DFT results

crystal	symmetry	method	ΔE(VB1–VB2) [eV]
CaCuTeF	P4/nmm	r²SCAN	0.00